DFT results

| crystal | case | method | remark | result |
|---|---|---|---|---|
| the reaction Al(C2H5)3* → Al(C2H5)2* + C2H5* on Al-terminated γ-TiAl(110) precovered with 17.5 F per nm² | 1.37 nm² cell | harmonic transition-state theory on r²SCAN+rVV10//rev-vdW-DF2 | the same calculation in rev-vdW-DF2 missed its lab check on clean surfaces' barriers; the surface itself rearranges; the layer has a lower arrangement that the search missed; the barrier may be too high, as the path starts above the reactants' lowest state; the search may have missed a lower arrangement of the layer; may include a further rebuilding of the surface; the slab's lower magnetic state isn't used; may be too fast, as any rise to the separated fragments isn't counted | log10(k1/s⁻¹), forward step, T = 200 °C 4.8; log10(k1/s⁻¹), forward step, T = 300 °C 6.1; log10(k1/s⁻¹), forward step, T = 400 °C 7.0 |
| the reaction CCHNH2* → CCHNH* + H* on Co/Si-terminated CoSi2(110) | - | harmonic transition-state theory on r²SCAN+rVV10//rev-vdW-DF2 | the same calculation in rev-vdW-DF2 missed its lab check on barriers | log10(k1/s⁻¹), forward step, T = 200 °C 3.1; log10(k1/s⁻¹), forward step, T = 300 °C 4.6; log10(k1/s⁻¹), forward step, T = 400 °C 5.6; log10 of the reverse rate coefficient in s⁻¹ per surface site at 300 °C, for unit coverages of the reacting species 0.6 |
| CH₃CH₂I* → CH₃CHI* + H* on Rh(111) precovered with 5.0 I/nm² | 1.01 nm² cell | harmonic transition-state theory on RPBE//rev-vdW-DF2 | the reactant is unbound in this method, so this means little | log10(k1/s⁻¹), forward step, T = 200 °C -2.4; log10(k1/s⁻¹), forward step, T = 300 °C 0.2; log10(k1/s⁻¹), forward step, T = 400 °C 2.0 |
| dissociation of adsorbed AlFI into AlI* and F* on Al-terminated ZrAl₃(110) (D0₂₃ structure) | - | harmonic transition-state theory on rev-vdW-DF2 | this method missed its lab check on barriers | log10(k1/s⁻¹), forward step, T = 200 °C 7.8; log10(k1/s⁻¹), forward step, T = 300 °C 8.7; log10(k1/s⁻¹), forward step, T = 400 °C 9.3; log10 of the reverse rate coefficient in s⁻¹ per surface site at 300 °C, for unit coverages of the reacting species 10.6 |
| elementary step CHNH* → HCN* + H* at the Al/Ru-terminated (110) surface of RuAl | - | harmonic transition-state theory on optB88-vdW//rev-vdW-DF2 | the same calculation in rev-vdW-DF2 missed its lab check on barriers | log10(k1/s⁻¹), forward step, T = 200 °C 1.7; log10(k1/s⁻¹), forward step, T = 300 °C 3.8; log10(k1/s⁻¹), forward step, T = 400 °C 5.2; log10 of the reverse rate coefficient in s⁻¹ per surface site at 300 °C, for unit coverages of the reacting species -0.1 |
| reaction Ir(Me-amd)(CO)2* → Ir(Me-amd)(CO)* + CO* on Ir(111) precovered with 5.6 CO per nm² | 1.61 nm² cell, Me-amd: N,N'-dimethylacetamidinate | harmonic transition-state theory on optB88-vdW//rev-vdW-DF2 | the same calculation in rev-vdW-DF2 missed its lab check on clean surfaces' barriers; the barrier may be too high, as the path starts above the reactants' lowest state; may be too fast, as any rise to the separated fragments isn't counted | log10(k1/s⁻¹), forward step, T = 200 °C 10.6; log10(k1/s⁻¹), forward step, T = 300 °C 11.1; log10(k1/s⁻¹), forward step, T = 400 °C 11.4; log10 of the reactive uptake coefficient at 300 °C, excluding site blocking by the layer 0.0 |
| SiI₃OCH₃* decomposition to CH₃O* and SiI₃* over the Si-terminated (210) facet of HfSi (lattice parameters ordered b < c < a) | - | harmonic transition-state theory on r²SCAN+rVV10//rev-vdW-DF2 | the same calculation in rev-vdW-DF2 missed its lab check on barriers; an adsorbate has partly split; the path may rise further; it probably has a faster way to split; only an estimate, as no saddle converged | log10(k1/s⁻¹), forward step, T = 200 °C 9.9; log10(k1/s⁻¹), forward step, T = 300 °C 10.2; log10(k1/s⁻¹), forward step, T = 400 °C 10.5; log10 of the reverse rate coefficient in s⁻¹ per surface site at 300 °C, for unit coverages of the reacting species 5.0 |
| WI₂(ads) → WI(ads) + I(ads) on the W(110) surface | - | harmonic transition-state theory on r²SCAN+rVV10//rev-vdW-DF2 | the same calculation in rev-vdW-DF2 missed its lab check on barriers; a bond is so stretched that an adsorbate may be little more than its pieces; the barrier may be too low, as DFT didn't follow the whole path | log10(k1/s⁻¹), forward step, T = 200 °C 10.3; log10(k1/s⁻¹), forward step, T = 300 °C 10.6; log10(k1/s⁻¹), forward step, T = 400 °C 10.8 |
| reaction AlCl* → Al* + Cl* on Al/Cu-terminated θ-CuAl2(101) | - | harmonic transition-state theory on RPBE//rev-vdW-DF2 | - | log10(k1/s⁻¹), forward step, T = 200 °C 6.2; log10(k1/s⁻¹), forward step, T = 300 °C 7.2; log10(k1/s⁻¹), forward step, T = 400 °C 8.0; log10 of the reverse rate coefficient in s⁻¹ per surface site at 300 °C, for unit coverages of the reacting species 9.1; log₁₀ of the surface reaction probability per collision from the gas phase at 300 °C 0.0 |
| the reaction Ru(C6H6)(chd)* → Ru(cyclo[CH2CHCHCHCHCH])(C6H6)* + H* on Ru(10-15) precovered with 5.9 CO per nm² | 1.69 nm² cell, chd: 1,3-cyclohexadiene | harmonic transition-state theory on rev-vdW-DF2 | this method missed its lab check on clean surfaces' barriers; an adsorbate's ring lies on the surface, and has nearly left its metal; may be too fast, as any rise to the separated fragments isn't counted | log10(k1/s⁻¹), forward step, T = 200 °C 8.4; log10(k1/s⁻¹), forward step, T = 300 °C 9.2; log10(k1/s⁻¹), forward step, T = 400 °C 9.7 |
| step H₂O* + I* → HI* + OH* on Mo(110) with a preadsorbed I coverage of 6.2 nm⁻² | 1.12 nm² cell | harmonic transition-state theory on rev-vdW-DF2 | this method missed its lab check on clean surfaces' barriers; the path may rise further; only an estimate, as no saddle converged | log₁₀(k1/s⁻¹), forward step, per site with θ = 1 for each adsorbed reactant, T = 200 °C 0.7; log₁₀(k1/s⁻¹), forward step, per site with θ = 1 for each adsorbed reactant, T = 300 °C 2.6; log₁₀(k1/s⁻¹), forward step, per site with θ = 1 for each adsorbed reactant, T = 400 °C 3.9; log10 of the reverse rate coefficient in s⁻¹ per surface site at 300 °C, for unit coverages of the reacting species 10.6 |
| the reaction AlH2(acac)* → AlH2* + acac* on Co(0001) | acac: acetylacetonate | harmonic transition-state theory on r²SCAN+rVV10//rev-vdW-DF2 | the same calculation in rev-vdW-DF2 missed its lab check on barriers; the path may rise further; only an estimate, as no saddle converged; a reactant or product has no intact minimum | log10(k1/s⁻¹), forward step, T = 200 °C 4.5; log10(k1/s⁻¹), forward step, T = 300 °C 5.8; log10(k1/s⁻¹), forward step, T = 400 °C 6.7; log₁₀ of the surface reaction probability per collision from the gas phase at 300 °C 0.0 |
| elementary step CH₃N(CH)CH₂* + * → CH₃NCH₂* + CH* on Pt(111) | - | harmonic transition-state theory on optB88-vdW//rev-vdW-DF2 | the same calculation in rev-vdW-DF2 missed its lab check on barriers | log10(k1/s⁻¹), forward step, T = 200 °C -0.5; log10(k1/s⁻¹), forward step, T = 300 °C 1.8; log10(k1/s⁻¹), forward step, T = 400 °C 3.4; log10 of the reverse rate coefficient in s⁻¹ per surface site at 300 °C, for unit coverages of the reacting species 1.5 |
| breakdown of CNH₂ already adsorbed on Al-terminated NiAl(100) into NH₂* and adsorbed C | - | harmonic transition-state theory on optB88-vdW//rev-vdW-DF2 | the same calculation in rev-vdW-DF2 missed its lab check on barriers | log10(k1/s⁻¹), forward step, T = 200 °C 9.6; log10(k1/s⁻¹), forward step, T = 300 °C 10.3; log10(k1/s⁻¹), forward step, T = 400 °C 10.7; log10 of the reverse rate coefficient in s⁻¹ per surface site at 300 °C, for unit coverages of the reacting species -9.3 |
| the reaction Ni(cyclo[CCHCHCHCH])(CH2CHCH2)* → Ni(CH2CHCH2)* + cyclo[CCHCHCHCH]* on Al-terminated Ni2Al3(10-11) | - | harmonic transition-state theory on optB88-vdW//rev-vdW-DF2 | the same calculation in rev-vdW-DF2 missed its lab check on barriers; an adsorbate's ring lies on the surface, and has nearly left its metal | log10(k1/s⁻¹), forward step, T = 200 °C 9.7; log10(k1/s⁻¹), forward step, T = 300 °C 10.3; log10(k1/s⁻¹), forward step, T = 400 °C 10.7 |
| reaction Al(CH3CH(CH2)CH3)(acac)* → Al(CH3CH(CH2)CH3)* + acac* on Al/Cu-terminated η2-CuAl(001) (axes b < c < a) | acac: acetylacetonate | harmonic transition-state theory on rev-vdW-DF2 | this method missed its lab check on barriers | log10(k1/s⁻¹), forward step, T = 200 °C -3.8; log10(k1/s⁻¹), forward step, T = 300 °C -0.5; log10(k1/s⁻¹), forward step, T = 400 °C 1.8; log10 of the reverse rate coefficient in s⁻¹ per surface site at 300 °C, for unit coverages of the reacting species 7.9 |